{"formula": "C at the Rh(111)/TiN(111) coincidence interface with N-terminated TiN", "case": "one solute atom per 1.00 nm², with TiN strained -0.4% and -0.4% to fit a 16:13 surface-cell match at 13.9° rotation", "xc": "DFT (r2SCAN)", "remark": "not checked against measurements; an idealized interface, with no sites tried inside the TiN; the host has moments that may be an artifact", "E_seg^FS, interstitial solute from bulk Rh to the Rh fracture surface (negative = bound) [eV]": -0.79}
{"formula": "organosilica glass (SiCOH) with Si:CH3 = 3:1 (model composition Si30C10O55H30)", "case": "one Xe atom", "xc": "rev-vdW-DF2 on r2SCAN+rVV10 geometries", "remark": "not checked against measurements; the glass is a bond-switching model", "ΔE_sol (free gas → lowest-energy site, negative if exothermic, median over 5 cells) [eV]": -0.24}